First-principles data

## orthorhombic YCrGeO5 in Pbam
r2SCAN+U results
distance to the next valence band of its spin: 0.00 eV